Computed values

antiferroelectric PbZrO<sub>3</sub>, K substitutional on Zr / r2SCAN meta-GGA (remark: this charge state isn't settled) / Bader charge of the K atom (defect charge +3): 0.82 e / Bader charge of the K atom (defect charge +1): 0.81 e / Bader charge of the K atom (defect charge -3): 0.79 e